crystal  symmetry  system  theory  remark  result
tetragonal Ca2MgPt4Ge3  P-4m2  -  rev-vdW-DF2  -  density of states within about 0.2 eV of the Fermi level 0.598 states/eV per atom
trigonal NbTiMoS6  P3m1  +2% biaxial strain in the (0001) plane  MS-PBEl  doubtful: the average over energy may be far from the value at the Fermi level itself, and can even change the other way  density of states within about 0.2 eV of the Fermi level 0.455 states/eV per atom
cubic KGa6  Pm-3m  -  LDA  doubtful  density of states within about 0.2 eV of the Fermi level 0.368 states/eV per atom
cubic Ti6GeSb  Pm-3  -  OFR2  -  density of states within about 0.2 eV of the Fermi level 1.538 states/eV per atom
monoclinic Hf2ZrO  Cc  -  r²SCAN  -  density of states within about 0.2 eV of the Fermi level 0.304 states/eV per atom
orthorhombic MoPt  Pmma  -1% uniaxial strain along [100]  WC  -  density of states within about 0.2 eV of the Fermi level 0.742 states/eV per atom; mean Fermi velocity 3.646 10⁵ m/s
orthorhombic Sr4AuZn3  Pmm2  -3% biaxial strain in the (001) plane  PBEsol  -  density of states within about 0.2 eV of the Fermi level 0.731 states/eV per atom; mean in-plane stress, positive in tension -1.262 GPa
orthorhombic Ti3MoSi4  Pmmm  +3% biaxial strain in the (001) plane  PBEsol  -  density of states within about 0.2 eV of the Fermi level 0.627 states/eV per atom; energy relative to the unstrained cell 12.89 meV/atom; mean in-plane stress, positive in tension 5.026 GPa
Cr4AuGeC2  P-6m2  -  rMS-RPBEl  -  density of states within about 0.2 eV of the Fermi level 0.878 states/eV per atom
hexagonal Ta6FeAlGa  P-6  -  SCAN  -  density of states within about 0.2 eV of the Fermi level 0.556 states/eV per atom
tetragonal Sc2TeSe  P4/mmm  -  HSE06  -  density of states within about 0.2 eV of the Fermi level 0.490 states/eV per atom; mean Fermi velocity 7.477 10⁵ m/s
trigonal Ge2CuS3  P-3m1  -  HSE06  -  density of states within about 0.2 eV of the Fermi level 0.311 states/eV per atom
tetragonal Ti4Mn3Pd  P4/mmm  +0.8% uniaxial strain along [110]  PBEsol  -  density of states within about 0.2 eV of the Fermi level 0.686 states/eV per atom; spin polarisation near the Fermi level -23.77 %; largest spin moment on one atom 0.307 μB; energy relative to the unstrained cell 0.585 meV/atom; uniaxial stress, positive in tension 2.179 GPa
orthorhombic LaZn2GaAl  Imm2  +0.5% biaxial strain in the (001) plane  r²SCAN  -  density of states within about 0.2 eV of the Fermi level 0.282 states/eV per atom; energy relative to the unstrained cell 0.350 meV/atom; mean in-plane stress, positive in tension 0.522 GPa
rhombohedral RuGaCl6  R-3  -  PBEsol  -  density of states within about 0.2 eV of the Fermi level 0.553 states/eV per atom; spin polarisation near the Fermi level -57.80 %; shear modulus (Hill average) 28.56 GPa; Young's modulus (Hill average) 70.07 GPa; elastic constant C11 71.08 GPa; elastic constant C12 16.04 GPa
CoNi3  P-6m2  +1.5% biaxial strain in the (0001) plane  PBEsol+SOC  doubtful: the average over energy may be far from the value at the Fermi level itself, and can even change the other way  density of states within about 0.2 eV of the Fermi level 1.495 states/eV per atom
Au5Ge  R32  -  r²SCAN  -  density of states within about 0.2 eV of the Fermi level 0.276 states/eV per atom
tetragonal Ru4PdGa5  P4/mmm  -  WC  -  density of states within about 0.2 eV of the Fermi level 0.682 states/eV per atom
hexagonal Hf3Pd2Pb3  P-62m  -  rev-vdW-DF2  -  density of states within about 0.2 eV of the Fermi level 0.624 states/eV per atom
cubic BaAlBr6  Fm-3m  at 6 GPa  rSCAN  -  density of states within about 0.2 eV of the Fermi level 0.982 states/eV per atom
orthorhombic Ca2LiAuIn4  Amm2  -  HSEsol+SOC  -  density of states within about 0.2 eV of the Fermi level 0.266 states/eV per atom
monoclinic Pd6Pt  C2/m  -  HSE06  -  density of states within about 0.2 eV of the Fermi level 1.266 states/eV per atom
tetragonal YGaSnSi  P4/mmm  -  HSE06  -  density of states within about 0.2 eV of the Fermi level 0.298 states/eV per atom
rhombohedral Hf5Bi2N3  R-3m  on the lattice of Hf5In2N3  r²SCAN  -  density of states within about 0.2 eV of the Fermi level 0.401 states/eV per atom